DFT results

1. grattarolaite (Fe₃PO₇) (R3m), neutral Cu at an interstitial site, 33-atom host supercell: PBEsol (remark: not the ground state) total spin moment per cell 44 μ_B, largest atomic spin magnetic moment 4.019 μ_B
2. Ta₂NbSi₆ (C222): PET-MAD-S 1.6 (machine-learned potential) (remark: without LO-TO splitting) ω_max(Γ) 391 1/cm
3. manganese disulfide (MnS₂) (Pa3̄), (001) surface plane, 5.4 Å thick film: WC magnetic moment per atom 1.00 Bohr magnetons per atom
4. Mo₆PtAl (Pm3̄), Au-for-Pt substitution, substituted fraction x = 1/4: PBEsol energy of substitution 1.13 eV
5. NaCl-type silver chloride (110), 21.2 Å thick film: PBEsol ionization potential (IP) 5.45 eV [observed: AgCl (Fm-3m): ionisation energy = 6 eV (photoemission threshold)]
6. GaAl₅PSb₄As (Pm): vdW-DF-C09 average electron effective mass 0.12 m_0
7. InGaAl₂P₄ (Pm), Sn-for-In substitution, substituted fraction x = 1/4: PBE computed largest energy gap near the Fermi level 1.240 eV, computed HOMO-LUMO gap 0.000 eV
8. lead metastannate (PbSnO₃) (Cmcm), neutral O vacancy defect (site 2 of 2), 30-atom cell, chemical potentials of the pure elements: MACE-MPA-0+D3(BJ) (machine-learned potential) E_form 3.83 eV